| formula | theory | remark | substitutional indium energy relative to the most stable indium state there [eV] | relative energy of the substitutional In–vacancy pair on Ru sites, referenced to the most stable In state there [eV] |
|---|---|---|---|---|
| In grain-boundary diffusion in the (11-22)[1-100] symmetric tilt GB of HCP Ru | r²SCAN | this method missed its lab check | 0.00 | 1.78 |